Computed values

Task: estimate the MACE-MPA-0 (machine-learned potential) result for a (010)-oriented surface of ordered InAs0.4Sb0.6 in Imm2 (11.2 Å slab).
Answer: surface energy 0.4 J/m2

Task: estimate the PET-MAD-S 1.6 (machine-learned potential) result for a (100)-oriented surface of BaRuIrAs2 in I-4m2 (6.1 Å slab).
Answer: surface energy 1.3 J/m2

Task: estimate the PET-MAD-S 1.6+D3(BJ) (machine-learned potential) result for a (001)-oriented surface of Ca2BiF in P2_1/c (6.9 Å slab).
Answer: surface energy 0.6 J/m2

Q: What does HSE give for a (001)-oriented surface of Ba2VS4 in I4/mmm (15.6 Å slab) (remark: doubtful: it includes the strain energy of another functional's geometry)?
A: The surface energy is 0.2 J/m2.

Q: What does PBEsol+D3 give for a (110)-oriented surface of ordered MgS0.5Se0.5 in I-42d (8.2 Å slab) (remark: doubtful: it includes the strain energy of another functional's geometry)?
A: The surface energy is 0.8 J/m2.

Q: What does r²SCAN give for a (110)-oriented surface of Nb5W4 in I4/mmm (13.7 Å slab)?
A: The surface energy is 2.7 J/m2.

Task: estimate the vdW-DF3-opt1 result for a (110)-oriented surface of Ti2Pd3 in Cmcm (17.8 Å slab) (remark: doubtful: it includes the strain energy of another functional's geometry).
Answer: surface energy 2.0 J/m2

Task: estimate the SevenNet-l3i5 (machine-learned potential) result for a (110)-oriented surface of Sc3GaO in Cmcm (6.4 Å slab).
Answer: surface energy 0.9 J/m2

Task: estimate the HSE12s result for a (10-10)-oriented surface of NbMnAs in P-62m (5.6 Å slab) (remark: not the ground state; doubtful: it includes the strain energy of another functional's geometry).
Answer: surface energy 1.3 J/m2

Task: estimate the r2SCAN+SOC result for a (110)-oriented surface of PdTl2F6 in Fm-3m (12.1 Å slab) (remark: doubtful: it includes the strain energy of another functional's geometry).
Answer: surface energy 0.1 J/m2

Task: estimate the GGA-PBEsol result for the (010) surface of BaPtZn3 in Cmc21 (6.0 Å film).
Answer: surface energy 0.6 J/m2

Q: What does PET-OMat-S (machine-learned potential) give for the (010) surface of In2Ga3As3Sb2 in Cm (6.4 Å film)?
A: The surface energy is 0.4 J/m2.